According to rev-vdW-DF2, a sheet of Pt2SSe3 (remark: doubtful) has a harmonic average of the effective mass of holes over crystal directions of 2.238 m₀. According to DFT (LDA), AlInGa2Zn2O8 (Pm) (remark: doubtful) has a harmonic average of the effective mass of holes over crystal directions of 1.124 m₀. According to DFT-PBEsol, NaAsF6 (Fm-3m) (remark: doubtful) has a harmonic average of the effective mass of holes over crystal directions of 5.565 m₀. According to r2SCAN+rVV10, selenium (Se) (P3$_1$21) (-1.5% isotropic strain within the (0001) plane) (remark: doubtful) has a harmonic average of the effective mass of holes over crystal directions of 0.343 m₀. Experimentally, unstrained Se (trigonal, P3121) has a hole mass of 1.4 m_e (density-of-states).